First-principles data

α-Al2O3, Hf atom occupying an Al lattice site adjacent to a F atom occupying an O lattice site, charge -1, spin 1/2, about C1 symmetry, nucleus: Al with 5 O at 1.81 to 2.05 Å, 2.68 Å from the atom with the most spin
functional: PBEsol on HSE06 geometries
remark: the isotropic part lacks core polarization
isotropic ²⁷Al hyperfine coupling a: 238 MHz
axial ²⁷Al hyperfine coupling b (A∥ = a + 2b): 14.0 MHz

AlN, Zr atom occupying an Al lattice site, charge 0, spin 1/2, about Cs symmetry, nucleus: Al with 4 N at 1.85 to 1.90 Å, 3.2 Å from the atom with the most spin, mean of 2 alike
functional: PBEsol on HSE06 geometries
remark: the isotropic part lacks core polarization
isotropic ²⁷Al hyperfine coupling a: 19.1 MHz
axial ²⁷Al hyperfine coupling b (A∥ = a + 2b): 1.29 MHz